WMoTe4 in P-6m2, +3% biaxial strain in the (0001) plane, other dimensions held by rev-vdW-DF2 => theoretical smallest direct gap 0.691 eV
Sn3SiO8 in P3m1 by HSE06@PBE => theoretical smallest direct gap 3.657 eV